crystal  space group  functional  remark  E_mix (ref. LaCrF₆ and LaCrCl₆, both Fm3̄m) [meV per atom]
LaCrCl₂F₄  I4/mmm  PBEsol+U  doubtful: the cell and its end members may not have kept one structure  -8.091
LaCrCl3F3  Fmm2  PBEsol+U  doubtful: it includes the strain energy of another functional's geometry  5.012